First-principles data

According to HSE06, C_O–Mg_Si in alpha-quartz silica (space group P3221, trigonal) (charge 0, spin 1, about C1 symmetry, nucleus: O with 1 C at 1.35 Å, 1 Si at 1.69 Å and 1 Mg at 2.13 Å, 1.35 Å from the atom with the most spin) (remark: the ground state is unsure) has a principal ¹⁷O hyperfine value (smallest in size) of 8.33 MHz, a principal ¹⁷O hyperfine value (middle in size) of -10.9 MHz, a principal ¹⁷O hyperfine value (largest in size) of -21.5 MHz and a core-polarization part of the isotropic ¹⁷O hyperfine coupling of 11.7 MHz.
At the r2SCAN level, a Ga atom (bonded to 4 O; 3.41 Å from the defect) at interstitial H (charge +1; as a hydroxyl; nearest metals Zn at 2.2 Å, Zn at 2.4 Å, Zn at 2.5 Å, Ga at 2.7 Å and Zn at 2.9 Å) in Ga-Zn-O in the amorphous phase (Ga:Zn at. ratio 2:1) (remark: not checked against measurements; a learned potential made the glass; without the cell's charged background, about 0.2 eV higher per unit of positive charge; with the core hole its sign may differ) shows an initial-state Ga 1s binding-energy shift (relative to its element's mean in the defect-free film) of 0.05 eV and an initial-state Ga 1s binding-energy shift (relative to the same atom without the defect) of 0.03 eV.
At the RPBE level, an ordered alloy with bismuth at a site fraction x = 1/16 on the silicon sublattice of silicon (space group Fd-3m, cubic) (neutral Si15Bi cell of symmetry F-43m, in shear on (111) along [11-2], other stresses relaxed) shows a true shear stress (at 1.4% shear strain) of 0.47 GPa, a true shear stress (at 3.5% shear strain) of 1.11 GPa, a true shear stress (at 7% shear strain) of 2.01 GPa, a true shear stress (at 10.5% shear strain) of 2.77 GPa, a true shear stress (at 14% shear strain) of 3.67 GPa and a true shear stress (at 17.5% shear strain) of 4.56 GPa.
At the a mean-field microkinetic model on r2SCAN+rVV10//rev-vdW-DF2 (worse than guessing on published processes) level, Ir growth on the Ir(111) surface by thermal ALD with Ir(acac)3/NH3/H2 cycles (doses: 10 Pa for 2 s then 100 Pa for 10 s then 100 Pa for 10 s, with 5 s purges, acac: acetylacetonate) (remark: this model missed its lab check; the model has no sink for the precursor's carbon, so any that stays limits growth; no sign that the precursor is stable) shows a highest temperature of the ALD window (scanned from 50 to 400 °C) of 400 °C.
At the RPBE//rev-vdW-DF2 level, the reaction Ta(NH)I2* → TaI2* + NH* on N-terminated ε-TaN(10-11) (remark: this method puts whole depositions too far uphill) shows a reaction energy (each species adsorbed separately) of 0.61 eV.
According to ωB97M(2)//PBE0-D3(BJ), the gas-phase reaction BiH2(OMe) → BiH2 + OMe (remark: not checked against measurements) has a bond dissociation enthalpy at 298 K of 233.9 kJ/mol.
At the DD-r2SCAN level, V_As–H_i in aluminum arsenide (in its lowest form at each charge) (remark: not checked against measurements) shows a relaxation volume (charge -1, Fermi level at the valence band top) of -17.3 Å³, a relaxation volume (charge -1, Fermi level at the conduction band bottom) of -14.3 Å³, a slope of the formation energy with tensile biaxial strain in the (001) plane (charge -1, Fermi level at the valence band top, minimum over orientations) of 88 meV/%, a slope of the formation energy with tensile biaxial strain in the (001) plane (charge -1, Fermi level at the valence band top, maximum over orientations) of 90 meV/%, a slope of the formation energy with tensile strain under uniaxial stress along [110] (charge -1, Fermi level at the valence band top, minimum over orientations) of -31 meV/% and a slope of the formation energy with tensile strain under uniaxial stress along [110] (charge -1, Fermi level at the valence band top, maximum over orientations) of 117 meV/%.
At the r2SCAN+rVV10//rev-vdW-DF2 level, adsorbed Cl atoms on the Si-terminated IrSi(011) facet (b < a < c setting) (1.57 nm² cell) (remark: not checked against measurements; the surface itself rearranges) shows a mean formation energy per adsorbate (11.4 per nm², against Cl2(g)) of -1.63 eV.